Simulation summary

Au₄Cu₅Zn (100) in C2/m, monoclinic, thickness t = 13.4 Å by HSE → calculated electronic band gap 0.00 eV
Y₂C, thin (001)-oriented layer, about 8 Å thick, with lutetium in place of the outermost yttrium by r²SCAN → work function Φ 2.86 eV
PtAgBi₂ (10-10) in P-3m1, trigonal, thickness t = 7.7 Å by r²SCAN → density of states N(E) averaged over approximately EF ± 0.2 eV 0.398 states/eV per atom
2H-NbSe₂, antimony substituting for selenium, substituted fraction x = 1/36 by PET-OMAD-S (machine-learned potential) (remark: doubtful: it includes the strain energy of another functional's geometry) → substitution energy 2.00 eV